First-principles data

At the TASK level, Sc2S3 (R-3m) shows a calculated minimum direct band gap of 3.103 eV. As measured, Sc2S3 (Fddd) has a band gap of 2.78 eV.
According to LDA, Hf3Au5 (P4/mmm) has a DOS within ~0.2 eV of E_F of 0.541 states/eV per atom.